DFT results

Q: What does PET-OMAD-S (machine-learned potential) give for rhombohedral In<sub>3</sub>Al<sub>4</sub>P<sub>3</sub>As<sub>4</sub> (space group R3m, No. 160) (remark: without LO-TO splitting)?
A: The highest-frequency Γ mode without LO–TO splitting is 430 cm⁻¹.

Task: estimate the GGA-PBEsol result for rhombohedral CdZn<sub>4</sub>Se<sub>2</sub>Te<sub>3</sub> (space group R3m, No. 160) (remark: without LO-TO splitting).
Answer: highest-frequency Γ mode without LO–TO splitting 228 cm⁻¹

Task: estimate the GGA-PBEsol result for orthorhombic TiZnNi<sub>6</sub> (space group Cmmm, No. 65) (remark: without LO-TO splitting).
Answer: highest-frequency Γ mode without LO–TO splitting 285 cm⁻¹

Q: What does CHGNet 0.3.0 (machine-learned potential) give for orthorhombic FeB (iron monoboride) (space group Cmcm, No. 63) (+4.5% shear strain between [100] and [001]) (remark: without LO-TO splitting)?
A: The highest-frequency Γ mode without LO–TO splitting is 639 cm⁻¹.

Task: estimate the HSE result for K2Na2PbO4 (space group C2/m) (remark: without LO-TO splitting).
Answer: highest-frequency Γ mode without LO–TO splitting 484 cm⁻¹

Q: What does PET-OMat-S (machine-learned potential) give for rhombohedral LaInSe<sub>2</sub> (space group R3m, No. 160) (remark: without LO-TO splitting)?
A: The highest-frequency Γ mode without LO–TO splitting is 146 cm⁻¹.

Q: What does GGA-PBEsol give for tetragonal BeCN<sub>2</sub> (space group I-4m2, No. 119) (+1% uniaxial strain along [001]) (remark: without LO-TO splitting)?
A: The highest-frequency Γ mode without LO–TO splitting is 2143 cm⁻¹.

Task: estimate the HSE12s result for CuCd2GaTe4 (space group I-4) (remark: without LO-TO splitting).
Answer: highest-frequency Γ mode without LO–TO splitting 209 cm⁻¹